Calculated properties

formula & symmetry & method & remark & electron effective mass m* [mₑ] \\
\hline
PbCdSe2 & R3m & rev-vdW-DF2 & doubtful & 0.26 \\